First-principles data

orthorhombic Bi2SnRh3 in Cmcm, orthorhombic by r2SCAN meta-GGA → absorptive part of the interband relative permittivity at 3 eV 11, absorptive part of the interband relative permittivity at 5 eV 9.0
monoclinic Sc2Y2BCl5 in C2/m, monoclinic by r2SCAN meta-GGA → absorptive part of the interband relative permittivity at 3 eV 2.3, absorptive part of the interband relative permittivity at 5 eV 3.4
CaPd2Si in Pnma by r2SCAN meta-GGA → absorptive part of the interband relative permittivity at 3 eV 9.6, absorptive part of the interband relative permittivity at 5 eV 4.9
tetragonal CuNiV2 in P4/mmm, tetragonal by r2SCAN meta-GGA → absorptive part of the interband relative permittivity at 3 eV 22, absorptive part of the interband relative permittivity at 5 eV 8.9